Computed values

magnesium oxide, defect pair of an O vacancy and a Ti substitutional on Mg (V_{O}–Ti_{Mg}), charge 0, spin 1, about C4v symmetry, nucleus: Mg with 5 O at 2.09 to 2.11 Å, 4.08 Å from the atom with the most spin by DFT-HSE06 → magnesium-25 quadrupole coupling constant eQV_zz/h 1.76 MHz, asymmetry parameter η 0.00, site spin magnetisation (Voronoi-cell integration) -0.035 electrons, s-projected spin magnetization within the atom's PAW sphere -0.004 electrons, spin-up minus spin-down p occupation in the atom's PAW sphere -0.003 electrons, d-orbital spin population in the atom's PAW sphere -0.001 electrons